Computed values

DFT-PBEsol gives the (110) surface plane of NbReS2Te2 (Imm2) (15.3 Å thin film) a workfunction of 4.75 eV.
DFT (r2SCAN) predicts that VHf4TaC6 (vanadium hafnium tantalum carbide) (P1) has a density of states N(E) averaged over approximately EF ± 0.4 eV of 0.302 states/eV per atom.
DFT-PBEsol predicts that the Ru-Cu-Al compound Ru7CuAl6 (P4/mmm) has a density of states N(E) averaged over approximately EF ± 0.4 eV of 0.886 states/eV per atom.
DFT (r2SCAN) gives a Ni dopant on a Ti site in C54-TiSi2 (1 in every 12 substituted) a ΔE_sub of 2.27 eV.
DFT (r2SCAN) predicts that a B dopant on a N site (next to 3 Ta and 2 Y) in YTa2N4 (yttrium tantalum nitride) (Cmcm) (1 in every 24 substituted) has a lattice parameter a of 3.123 Å, a length of lattice vector b of 10.21 Å, a cell length c of 10.35 Å, an average distance from the dopant site to its 5 nearest neighbors of 2.263 Å and a ΔV_atom/V_atom of 0.979 %.
mBEEF gives a neutral Hg-on-Cd antisite (site 2 of 4) in MgCd4HgS6 (magnesium cadmium mercury sulfide) (Cm) (36-atom cell, chemical potentials of the pure elements) (remark: doubtful: it includes the strain energy of another functional's geometry) a defect formation energy of 1.23 eV.
WC predicts that the (10-11) surface plane of Y-Pd-Sn compound Y2Pd4Sn (R-3m) (3.9 Å thin film) (remark: doubtful: it includes the strain energy of another functional's geometry) has a surface energy γ of 1.60 J/m^2.
HISS predicts that a neutral missing Rh atom in Sr-Rh-Ga compound SrRhGa3 (I4mm) (supercell size: 25 atoms) has a density of states N(E) averaged over approximately EF ± 0.4 eV of 0.401 states/eV per atom.
HISS+SOC gives the (110) surface of MgTaPt2 (P4/mmm) (12.1 Å film) a workfunction of 4.57 eV.
DFT (r2SCAN) gives the (010) surface plane of Ti-Ta compound TiTa5 (P21/m) (9.2 Å thin film) a workfunction of 4.86 eV.
hybrid DFT (HSE06) predicts that a Mn dopant on a Mo site in Zr-Mo-Zn compound ZrMoZn4 (F-43m) (1 in every 4 substituted) (remark: doubtful) has a net μ_spin per cell of 4.524 Bohr magnetons.
DFT-PBEsol predicts that the (100) surface plane of Pt-Ni-Cu compound Pt2NiCu3 (C2/m) (3.9 Å thin film) has a surface energy γ of 2.32 J/m^2.